DFT results

Crystal & Space group & Case & Functional & Total magnetic moment per atom [μB per atom] \\
\hline
orthorhombic CoNiCu$_{2}$ & Pmm2 & +0.5% uniaxial strain parallel to [001] & PBEsol & 0.50 \\
orthorhombic TaVO$_{4}$ & Cmmm & - & revPBE & 0.33 \\